Relaxed structures from a DFT study of the aqueous cleavage of the Si-Si bond of SiH(SiH3)2-SiH3 (a cluster model of silicon) by OH⁻; 2 further explicit waters

They can include metastable forms and fragments. Learned potentials proposed many of the starting structures.

The reactants' complex (15 H, 3 O and 4 Si atoms, charge -1, singlet), relaxed in B3LYP-D4 in a continuum of water:
22
pbc="F F F"
Si 0.374 -2.137 -0.874
Si 0.386 0.209 -0.882
Si 1.204 0.961 -2.948
Si 1.792 0.994 0.823
O -1.481 1.934 2.291
O -3.095 -1.319 0.49
O -1.58 -0.639 2.464
H -0.63 -2.669 -1.833
H 1.716 -2.631 -1.285
H 0.076 -2.676 0.478
H -0.999 0.721 -0.691
H 1.236 2.447 -3.002
H 0.359 0.471 -4.07
H 2.589 0.457 -3.151
H 3.199 0.653 0.475
H 1.695 2.47 0.965
H 1.475 0.364 2.13
H -0.763 2.231 2.867
H -2.907 -0.683 -0.215
H -2.467 -1.05 1.26
H -0.699 -1.018 2.338
H -1.479 0.909 2.369

The products' complex (15 H, 3 O and 4 Si atoms, charge -1, singlet), relaxed in B3LYP-D4 in a continuum of water:
22
pbc="F F F"
Si -2.364 0.892 0.207
Si -0.218 0.986 1.201
Si 0.964 2.676 0.047
Si 0.08 -1.664 -1.968
O 3.066 -0.535 0.509
O 0.563 -0.419 1.258
O -0.705 -2.638 1.814
H -3.173 -0.261 0.701
H -2.325 0.785 -1.278
H -3.132 2.132 0.527
H -0.487 1.579 2.559
H 0.165 3.937 -0.006
H 1.267 2.297 -1.362
H 2.265 3.016 0.694
H 1.242 -2.383 -1.392
H -0.158 -2.166 -3.347
H 0.36 -0.212 -2.027
H 3.067 -0.961 -0.36
H -1.13 -1.922 -1.154
H 2.093 -0.498 0.778
H -1.209 -2.861 1.018
H -0.229 -1.778 1.581

An intermediate (15 H, 3 O and 4 Si atoms, charge -1, singlet), relaxed in B3LYP-D4 in a continuum of water:
22
pbc="F F F"
Si -0.256 -2.434 -1.694
Si -0.439 -0.576 0.085
Si -0.05 0.938 -1.657
Si 1.486 -1.514 1.03
O -2.545 2.642 0.595
O 1.403 2.363 1.772
O -0.737 0.751 1.334
H 1.023 -2.738 -2.435
H -0.618 -3.778 -1.111
H -1.25 -2.305 -2.822
H -1.771 -1.205 0.354
H 1.206 0.549 -2.359
H -1.142 0.867 -2.671
H 0.088 2.382 -1.298
H 2.622 -1.371 0.074
H 1.327 -2.976 1.283
H 1.947 -0.919 2.323
H -2.019 3.351 0.197
H 2.015 1.84 2.311
H 0.624 1.765 1.629
H -1.04 0.408 2.191
H -1.876 1.961 0.87

An intermediate (15 H, 3 O and 4 Si atoms, charge -1, singlet), relaxed in B3LYP-D4 in a continuum of water:
22
pbc="F F F"
Si 2.415 0.303 -1.669
Si 0.393 1.34 -1.063
Si -1.395 0.166 -2.044
Si -2.415 -0.017 1.609
O 0.265 1.43 0.598
O 0.473 -2.314 1.113
O 2.062 -0.151 1.929
H 3.588 0.962 -1.033
H 2.58 0.39 -3.146
H 2.422 -1.133 -1.285
H 0.402 2.718 -1.638
H -2.697 0.871 -1.918
H -1.095 0.037 -3.5
H -1.536 -1.206 -1.491
H -2.247 -1.537 1.586
H -3.745 0.041 0.874
H -2.945 0.097 3.032
H -0.622 1.04 0.971
H 1.056 -1.588 1.429
H -0.427 -1.96 1.223
H 1.444 0.512 1.538
H 2.022 -0.001 2.886
